Calculated properties

compound	symmetry	functional	max. local √⟨m_z²⟩ (DMFT) [μB]	max. long-lived local moment m_z (DMFT, PM phase) [μB]	DMFT band gap in the paramagnetic phase [eV]	lab value
paraelectric hexagonal YMnO3	P63/mmc	PBEsol+DMFT at 600 K, paramagnetic	4.00	3.9	1.3	YMnO3 (hexagonal, P63cm): optical gap = 1.28 eV (single crystal, 298 K, absorption edge)
CrMoO4	No. 65	PBEsol+DMFT at 600 K, paramagnetic	3.10	2.9	0.0	-